Simulation summary

ZnNiCoF6 [#163] by r2SCAN+U => valence band effective density of states N_v at 300 K 1.3e+21 per cm³, VB1–VB2 splitting in the spin channel of the VBM 0.00 eV, energy separation between the spin-up and spin-down valence-band maxima 0.72 eV